Computed values

Sc5O7 (space group C2/m, #12) by r2SCAN (remark: metallic, and in good metals electrons carry most of the heat) => κe (Wiedemann–Franz, 300 K) 13 W/m·K, Pugh ratio (K/G) 2.06, longitudinal speed of sound 8.63 km s⁻¹, shear sound velocity 4.69 km s⁻¹, average acoustic velocity 5.23 km s⁻¹, ΘD 702 K, minimal lattice thermal conductivity (k_min) 2.0 W/m·K
SrRhAl4Si2 (space group P4/mmm, #123) by r2SCAN (remark: metallic, and in good metals electrons carry most of the heat) => κe (Wiedemann–Franz, 300 K) 27 W/m·K, Pugh ratio (K/G) 1.61, longitudinal speed of sound 6.60 km s⁻¹, shear sound velocity 3.85 km s⁻¹, average acoustic velocity 4.27 km s⁻¹, ΘD 482 K, minimal lattice thermal conductivity (k_min) 1.1 W/m·K